| Compound | Case | Functional | Remark | Result |
|---|---|---|---|---|
| SiH2I2 adsorbed on Ru/Si-terminated CsCl-type RuSi(110) precovered with 6.2 CO per nm² | lateral cell area: 0.97 nm² | rev-vdW-DF2 | this method missed its lab check on clean surfaces; it may split as it lands | adsorption energy, with more negative values meaning stronger binding -1.07 eV; E_ads − E_ads(clean surface), positive if weaker 0.82 eV |
| InMe3 adsorbed on Si(100)-(2×1), with one Br on each dimer atom | coverage 0.85 per nm², intact | HSE06-D3//r2SCAN+rVV10 | not checked against measurements; at best metastable, as a reacted form is lower in r2SCAN+rVV10 | Ead (negative values indicate attraction to the surface) -0.54 eV |